| Compound | Symmetry | System | Method | Remark | Result |
|---|---|---|---|---|---|
| 2 QL α-In2Se3 film (octahedral sides in, tetrahedral sides out) sheared from AbBcA BaCcB to AbBcA CbAaC stacking order | - | stacking sequence read from the bottom up, capital letters denote anions | r2SCAN+rVV10 | not checked against measurements | magnitude of the electrostatic potential step across a lone α-In2Se3 layer on this lattice 1.364 V; C11 (2D, monolayer) 75.8 N/m; C12 (2D, monolayer) 30.2 N/m |
| gas-phase adduct of MoCl5 with HCOOH preceding protonolysis to Mo(HCOO)Cl4 and HCl | - | in the doublet electronic state | ωB97X-D3(BJ) | - | H–Cl distance (bond formed in the reaction) 2.01 angstrom; Mayer bond order (MBO) of the H–Cl bond created during the reaction 0.18 |
| NiAl | Pm-3m | antiphase boundary on (110), with a shift of 1/2[1-11], after sliding sideways from the ideal structure, under 3% tensile strain along the plane's normal, counting the work against that constant stress | r²SCAN | this method missed its lab check | fault energy per unit area 469 mJ/m² |
| ruthenium monoaluminide | Pm-3m, #221 | Au on the Ru site (Au_{Ru}) | PBEsol on r2SCAN geometries | not checked against measurements | heat of solution of gold (references: bulk Au and bulk Ru) -0.30 eV |
| N at the coincidence interface between Ir(111) and bilayer graphene | - | most stable site, one solute atom per 0.83 nm², matched at 13:16 surface cells, rotated by 13.9°, graphene strained by -0.5% and -0.5% | r2SCAN+rVV10 | an idealized interface, with no sites tried inside the graphene | minimum N-Ir distance from the solute 1.93 angstrom; minimum N-C distance from the solute 2.59 angstrom; QTAIM charge of the N solute -0.82 e; magnetic moment of the N solute (Hirshfeld) 0.00 μ_B; atomic volume of the N solute (Voronoi) 13.4 Å3 |
| a-Si3N4 with an areal density of 4.3 per nm² for NH2 and 4.3 per nm² for NH | - | reaction N-H* + Hf(NMe2)4 → N-Hf(NMe2)3* + HNMe2 (Hf(NMe2)4 = tetrakis(dimethylamido)hafnium) at a full inhibitor layer of trichloro(propyl)silane (bound by Si(nPr)Cl3 + H* → SiC3H7Cl2* + HCl; 2.6 per nm²), cell footprint 1.16 nm², gas pressure set to 10 Pa | transition-state theory on ωB97M-V//r2SCAN+rVV10 | not checked against measurements; an unconfirmed saddle; its edge-sharing tetrahedra may be unusually reactive; one patch of a glass that a learned potential made; the slab has a lower form; with estimated vibrations | Arrhenius activation energy for reaction from the adsorbed state (250 °C) 2.47 eV; log k (base 10, k in s⁻¹) for the surface reaction from the adsorbed state at 250 °C -15.2; log10 of the reverse rate constant in s⁻¹ at 250 °C 6.8; log10 of the reaction probability at 250 °C -26.4 |
| CH3CCH on Si-terminated hexagonal MoSi2(10-11) | - | - | optB88-vdW//rev-vdW-DF2 | the same calculation in rev-vdW-DF2 missed its lab check | adsorption energy, with more negative values meaning stronger binding -2.57 eV; formation energy referenced to gas-phase CH4 and H2 2.20 eV |
| hydroxylated α-cristobalite SiO2(101) with 4.9 single silanols per nm² | - | reaction O-TaCl4* + BEt3 → O-TaEtCl3* + BEt2Cl (ligand swap with a co-reactant; following O-H* + TaCl5 → O-TaCl4* + HCl; the grafted Ta is bonded to one O and one OH of the surface), 1.63 nm² supercell | transition-state theory on rev-vdW-DF2//r2SCAN+rVV10 | not checked against measurements; a higher saddle may lie on the way | log10(k/s⁻¹) from the adsorbed state at 100 °C -2.2; log10(k/s⁻¹) from the adsorbed state at 200 °C 0.9; log10(k/s⁻¹) from the adsorbed state at 300 °C 3.0; log10(k/s⁻¹) from the adsorbed state at 400 °C 4.5 |
| a single Mo adatom at a close-packed step, with Mg in every second site of its edge, of Mo(110) | - | - | transition-state theory on RPBE with r2SCAN+rVV10's prefactor | the same calculation in r2SCAN+rVV10 missed its lab check on barriers; the adatom is metastable, as it's lower once it enters or rearranges the surface; the added element's arrangement is assumed | Γ_edge per path for hops along the step foot at 25 °C 0.00059 s⁻¹; Γ_edge per path for hops along the step foot at 100 °C 0.76 s⁻¹; Γ_edge per path for hops along the step foot at 250 °C 2700 s⁻¹; Γ_edge per path for hops along the step foot at 400 °C 250000 s⁻¹ |
| Ni4 cluster adsorbed on monolayer WSe2 | - | best structure from the search, no reaction with the substrate | HSE06+D3(BJ)//r2SCAN+rVV10 | the same calculation in r2SCAN+rVV10 missed its lab check; rests on an intact structure that is metastable against reacting with the surface | E_b/n relative to isolated adatoms (positive = attractive) 0.17 eV; binding energy per atom relative to free atoms (positive = bound) 2.09 eV; fragmentation energy into adsorbed clusters of 2 and 2 atoms 1.12 eV |
| HfSiO4 in the amorphous state | - | reaction Si-O + H2 → Si-H + H-O of one molecule with one Si-O bond, attack at the Si of one SiO4 unit, 1.6 Å bond picked for low final-state energy, leaving O shared by 2 Si with a bridging angle of 130° | PBE0-D3(BJ) on r2SCAN+rVV10 geometries | a learned potential made the glass | calculated supercell bandgap at the Γ point prior to insertion of the molecule 6.72 eV; calculated supercell band gap at Γ with the unreacted molecule nearby 6.74 eV |
| amorphous phase of In-Ga-Zn-O with 3:1:2 cation stoichiometry | - | In atom (bonded to 5 O; to 6 O without the defect; 3.63 Å from the defect) at interstitial H (charge -1; as a hydroxyl; nearest metals Zn at 2.2 Å, In at 2.4 Å, In at 2.6 Å, In at 2.7 Å and Ga at 3.0 Å) | r²SCAN | not checked against measurements; a learned potential made the glass; metals trap two of the electrons, and in HSE06 such forms are almost never as stable as charge +1; without the cell's charged background, about 0.2 eV higher per unit of positive charge; with the core hole its sign may differ | In 1s binding energy shift in the initial-state approximation, relative to the In mean in the pristine film 0.02 eV; initial-state contribution to the In 1s binding energy shift, referenced to the same atom with no defect present 0.10 eV |